First-principles data

Within r²SCAN, cleavage through a sheet of S on Al sites in the (111) plane of Al (Fm-3m) (3.63 S per nm² or 1 per 4 primitive cells of the plane, neutral cell, cut between atomic planes 2.30 Å apart) (remark: not checked against measurements) is found to have an ideal work of separation to form two relaxed surfaces of 0.889 J m⁻². Cleavage on the (10-10) plane of Co (P63/mmc) (cut between atomic planes 1.42 Å apart) was studied in RPBE on rescaled PBEsol geometries (remark: not checked against measurements), where its relaxed W_sep (1×1 cell, total for the two surfaces) equals 4.05 J m⁻², its unrelaxed work of separation (both surfaces combined) equals 4.11 J m⁻² and its critical cleavage stress σ_c for rigid separation, estimated at the PBEsol peak-stress opening equals 29.0 GPa.